Computed values

an O vacancy near the interface of amorphous SiO2 on amorphous InGaZnO4, 6.3 Å into the amorphous InGaZnO4 from interface 2, total charge +2, reaction: H in the O vacancy + H on a nearby anion → the vacancy + H2
functional: r²SCAN
remark: one path at one site in one model; the end is hardly a minimum; the reactants have a lower arrangement; only H's modes are counted, with one too many at the saddle; not checked against measurements
change in forward barrier height due to zero-point energy, for hydrogen: -0.082 eV
ΔZPE of the forward barrier for D: -0.058 eV
zero-point vibrational energy correction to the reverse activation barrier, ordinary hydrogen (¹H): -0.005 eV
zero-point vibrational energy correction to the reverse activation barrier, deuterium isotope: -0.004 eV
zero-point energy correction to the reaction energy, with hydrogen: -0.077 eV
reaction-energy shift from zero-point motion for ²H: -0.054 eV

near-interface oxygen vacancy in a-HfO2/a-In3GaZn2O8, 1.2 Å into the amorphous HfO2 from interface 2, total charge +2, reaction: H in the O vacancy + H on a nearby anion → the vacancy + H2
functional: r²SCAN
remark: one path at one site in one model; an end point may not be fully relaxed; may include a change elsewhere in the stack; the reactants have a lower arrangement; only H's modes are counted; not checked against measurements
change in forward barrier height due to zero-point energy, for hydrogen: -0.106 eV
ΔZPE of the forward barrier for D: -0.075 eV
zero-point vibrational energy correction to the reverse activation barrier, ordinary hydrogen (¹H): -0.011 eV
zero-point vibrational energy correction to the reverse activation barrier, deuterium isotope: -0.008 eV
zero-point energy correction to the reaction energy, with hydrogen: -0.095 eV
reaction-energy shift from zero-point motion for ²H: -0.067 eV

near-interface Si dangling bond (back bonds: 2 Si, 1 O) in HfSiO4 on Si(001), 0.7 Å into the Si from interface 1, the upper (001) face of Si against HfSiO4, total charge 0, reaction: Si• + H2 → Si-H + H
functional: r²SCAN
remark: one path at one site in one model; the released atom ends up bonded, not free; the products have a lower arrangement; only H's modes are counted; the same calculation in HSE06 missed its lab check
change in forward barrier height due to zero-point energy, for hydrogen: -0.115 eV
ΔZPE of the forward barrier for D: -0.081 eV
zero-point vibrational energy correction to the reverse activation barrier, ordinary hydrogen (¹H): -0.166 eV
zero-point vibrational energy correction to the reverse activation barrier, deuterium isotope: -0.118 eV
zero-point energy correction to the reaction energy, with hydrogen: 0.051 eV
reaction-energy shift from zero-point motion for ²H: 0.036 eV

SiO2 layer on Si0.75Ge0.25(001) strained to match silicon in-plane, Si dangling bond (backed by two Si and one Ge, a model of the Pb1 centre) near the interface, 1.0 Å into the Si0.75Ge0.25 from interface 1, total charge 0, reaction: Si• + H2O → Si-OH + H
functional: r²SCAN
remark: one path at one site in one model; the released atom ends up bonded, not free; an end point may not be fully relaxed; only H's modes are counted; not checked against measurements
change in forward barrier height due to zero-point energy, for hydrogen: -0.163 eV
ΔZPE of the forward barrier for D: -0.115 eV
zero-point vibrational energy correction to the reverse activation barrier, ordinary hydrogen (¹H): -0.095 eV
zero-point vibrational energy correction to the reverse activation barrier, deuterium isotope: -0.067 eV
zero-point energy correction to the reaction energy, with hydrogen: -0.068 eV
reaction-energy shift from zero-point motion for ²H: -0.048 eV

near-interface V_O for SiO2 on the polar c-plane faces of 4H-SiC, 3.1 Å into the amorphous SiO2 from interface 1, the Si face, (0001), of 4H-SiC against SiO2, total charge 0, reaction: Si-Si + H2O → Si-OH + H-Si
functional: r²SCAN
remark: one path at one site in one model; a route with other bond changes is lower; more than one step, with one saddle converged; only H's modes are counted; not checked against measurements
change in forward barrier height due to zero-point energy, for hydrogen: -0.149 eV
ΔZPE of the forward barrier for D: -0.106 eV
zero-point vibrational energy correction to the reverse activation barrier, ordinary hydrogen (¹H): -0.088 eV
zero-point vibrational energy correction to the reverse activation barrier, deuterium isotope: -0.062 eV
zero-point energy correction to the reaction energy, with hydrogen: -0.061 eV
reaction-energy shift from zero-point motion for ²H: -0.043 eV

N DB with two Si back bonds near the Si4O5N2/(001) Si interface, 4.6 Å into the amorphous Si4O5N2 from interface 2, total charge 0, reaction: N-H + H′2 → N-H′ + HH′
functional: r²SCAN
remark: one path at one site in one model; the reactants have a lower arrangement; only H's modes are counted; not checked against measurements
change in forward barrier height due to zero-point energy, for hydrogen: -0.072 eV
ΔZPE of the forward barrier for D: -0.051 eV
zero-point vibrational energy correction to the reverse activation barrier, ordinary hydrogen (¹H): -0.072 eV
zero-point vibrational energy correction to the reverse activation barrier, deuterium isotope: -0.051 eV
zero-point energy correction to the reaction energy, with hydrogen: -0.001 eV
reaction-energy shift from zero-point motion for ²H: 0.000 eV